InAuAgSn [P3m1] was studied in PBEsol, where its resistivity–mean free path product in the basal plane equals 10.28 10⁻¹⁶ Ω m² and its product of resistivity and electron mean free path along the c direction equals 14.38 10⁻¹⁶ Ω m².
Within r²SCAN, B11 ZrAg [P4/nmm] (at 6 GPa) is found to have a resistivity–mean free path product in the basal plane of 11.65 10⁻¹⁶ Ω m² and a product of resistivity and electron mean free path along the c direction of 16.00 10⁻¹⁶ Ω m².
Within PW91, fcc silver (under biaxial strain of -2% in the (001) plane) is found to have a resistivity–mean free path product in the basal plane of 8.336 10⁻¹⁶ Ω m² and a product of resistivity and electron mean free path along the c direction of 8.253 10⁻¹⁶ Ω m².
Within PBEsol, NbAlC₂ [P3m1] (remark: doubtful: the cell's symmetry or starting geometry may have kept it from a lower structure) is found to have a resistivity–mean free path product in the basal plane of 21.97 10⁻¹⁶ Ω m² and a product of resistivity and electron mean free path along the c direction of 14.17 10⁻¹⁶ Ω m².
Within PBEsol, HfTi2C3 [I4/mmm] is found to have a resistivity–mean free path product in the basal plane of 34.76 10⁻¹⁶ Ω m², a product of resistivity and electron mean free path along the c direction of 29.46 10⁻¹⁶ Ω m², a ν_H of 0.209, an isotropic aggregate V_P of 7.910 km/s, a polycrystalline shear wave velocity of 4.799 km/s and an elastic-constant Debye temperature T_D of 715.4 K.
MoCoCu₂ [P4mm] was studied in r²SCAN, where its resistivity–mean free path product in the basal plane equals 7.976 10⁻¹⁶ Ω m² and its product of resistivity and electron mean free path along the c direction equals 20.91 10⁻¹⁶ Ω m².
Within RPBE, fluorite-type NbH2 [Fm-3m] (-2.4% uniaxial strain along [001]) is found to have a resistivity–mean free path product in the basal plane of 7.565 10⁻¹⁶ Ω m² and a product of resistivity and electron mean free path along the c direction of 9.117 10⁻¹⁶ Ω m².
Within r²SCAN, NbCu₂Ir [P4/mmm] (lattice parameters set to NbRu₂Ir values) is found to have a resistivity–mean free path product in the basal plane of 6.608 10⁻¹⁶ Ω m² and a product of resistivity and electron mean free path along the c direction of 13.65 10⁻¹⁶ Ω m².